[r2SCAN+rVV10] hydroxylated α-cristobalite SiO2(101) (single silanols, 4.9 OH/nm²), band of the O-H stretch of weakly hydrogen-bonded OH bonded to Si (one mode per cell) at the reacting site after the step O-Hf(OMe)3* + H2S → O-Hf(OMe)2(SH)* + MeOH (earlier: Hf(OMe)4 monomer binds at O-H and loses OMe as MeOH), cell area 1.6 nm² (remark: such values missed their lab check in r2SCAN+rVV10; the product may have lower forms; rough for a hydrogen-bonded group): Morse-corrected vibrational frequency = 3433 cm-1
[r2SCAN+rVV10] a-InGaZnO4 surface at a coverage of 6.9 OH/nm², band of the O-H stretch of weakly hydrogen-bonded OH bonded to two Zn (one mode per cell) at the reacting site before the step O-H* + O-SiH3* → (O)2SiH2* + H2 (earlier: SiH3(NiPr2) binds at O-H and loses NiPr2 as HNiPr2), cell area 1.2 nm² (remark: such values missed their lab check in r2SCAN+rVV10; one small patch, and a learned potential made the glass; rough for a hydrogen-bonded group): Morse-corrected vibrational frequency = 3499 cm-1
[r2SCAN+rVV10] β-Si3N4(0001) with surface densities of 6.0 nm⁻² for NH2 and 6.0 nm⁻² for NH, band of the symmetric N-H stretch of weakly hydrogen-bonded NH2 bonded to Hf and Si (one mode per cell) at the reacting site after the step N-H* + Hf(NMe2)4 → N-Hf(NMe2)3* + HNMe2, cell area 1.5 nm² (remark: such values missed their lab check in r2SCAN+rVV10; the product may have lower forms; rough for a hydrogen-bonded group): Morse-corrected vibrational frequency = 3286 cm-1